## cesium hexaiodostannate double perovskite
B3LYP results
remark: the highest polar mode's
long-wavelength transverse optical (TO) phonon frequency: 147 1/cm

## yttrium lithium fluoride (I4₁/a, No. 88)
HSE06 hybrid DFT results
remark: the highest polar mode's
long-wavelength transverse optical (TO) phonon frequency: 425 1/cm

## chalcopyrite zinc tin phosphide
RPBE results
remark: the highest polar mode's
long-wavelength transverse optical (TO) phonon frequency: 329 1/cm

## rocksalt lithium bromide (Fm3̄m, No. 225)
RPBE results
long-wavelength transverse optical (TO) phonon frequency: 105 1/cm
lab value: zone-centre TO phonon 170.9 cm⁻¹ (300 K)

## monoclinic gallium telluride (C2/m, No. 12)
PBE0 results
remark: the highest polar mode's
long-wavelength transverse optical (TO) phonon frequency: 276 1/cm

## mcconnellite (cuprous chromite)
revPBE results
remark: the highest polar mode's
long-wavelength transverse optical (TO) phonon frequency: 627 1/cm

## zinc aluminate spinel (Fd3̄m, No. 227)
r2SCAN0 results
remark: the highest polar mode's
long-wavelength transverse optical (TO) phonon frequency: 679 1/cm

## 1T-zirconium diselenide
HSEsol results
remark: the highest polar mode's
long-wavelength transverse optical (TO) phonon frequency: 262 1/cm

## rocksalt strontium oxide (Fm3̄m, No. 225)
HSE06+D3 results
long-wavelength transverse optical (TO) phonon frequency: 230 1/cm
lab value: zone-centre TO phonon 227 cm⁻¹

## rocksalt europium telluride
HSEsol results
long-wavelength transverse optical (TO) phonon frequency: 107 1/cm
lab value: zone-centre TO phonon 102.3 cm⁻¹ (IR measurements)

## rock-salt CrN (Fm-3m)
HSE06+D3 results
long-wavelength transverse optical (TO) phonon frequency: 444 1/cm

## fluorite-type strontium chloride
HSEsol results
long-wavelength transverse optical (TO) phonon frequency: 143 1/cm
lab value: zone-centre TO phonon 148 cm⁻¹ (fluorite, 298 K)

## pyrochlore La2Hf2O7 (Fd-3m)
RPBE results
remark: the highest polar mode's
long-wavelength transverse optical (TO) phonon frequency: 460 1/cm

## rock-salt NbC (Fm-3m)
HSEsol results
long-wavelength transverse optical (TO) phonon frequency: 562 1/cm
lab value: zone-centre TO phonon 17 THz (zone-centre optical mode, TO and LO not distinguished)

## cubic europium(II) fluoride
vdW-DF-cx results
long-wavelength transverse optical (TO) phonon frequency: 174 1/cm
lab value: zone-centre TO phonon 194 cm⁻¹ (fluorite, infrared-active F1u mode)

## cubic boron phosphide
BLYP results
long-wavelength transverse optical (TO) phonon frequency: 775 1/cm
lab value: zone-centre TO phonon 799 cm⁻¹ (zincblende)